Computed values

1. Ru2Co3Cu5 (P-6m2): DFT (r2SCAN) (remark: doubtful: it includes the strain energy of another functional's geometry) heat of formation 0.14 eV per atom
2. Sc₄AsTe₃ (I4/mmm): vdW-DF3-opt2 (remark: doubtful: it includes the strain energy of another functional's geometry) heat of formation -1.23 eV per atom
3. V₃Nb₂Cr₂ (C2/m): hybrid DFT (HSE06) heat of formation 0.33 eV per atom
4. Ag3AsO4 (R3c): optB88-vdW heat of formation -0.69 eV per atom [measured: Ag3AsO4 (P-43n): formation enthalpy = -0.82215 eV/atom]